Computed values

[HSE] Ba₂UMnS₆ [Fm3̄m], +1.5% [110] uniaxial strain, lateral dimensions fixed: calculated VBM–CBM gap = 1.29 eV
[HSE] L12 ErPt₃: calculated VBM–CBM gap = 0.00 eV
[revTPSS] MnFe₂Pt₂Co [P4/mmm]: calculated VBM–CBM gap = 0.00 eV
[revTPSS] CsCl-type IrAl, external pressure of 16 GPa: calculated VBM–CBM gap = 0.00 eV
[HSE] UFeS₃ [Cmcm], uniaxial strain ∥ [001]: +2.4% (remark: doubtful: it relaxed to a cell whose proportions differ from the given one's by over 8%): calculated VBM–CBM gap = 1.68 eV
[PBEsol+DMFT] cubic perovskite LaCuO₃: calculated VBM–CBM gap = 0.00 eV
[GGA-PBEsol] Zr₆AlSi [P6̄m2]: calculated VBM–CBM gap = 0.00 eV
[HSE03] CrPt9Ag2 [P4/mmm], no spin: calculated VBM–CBM gap = 0.00 eV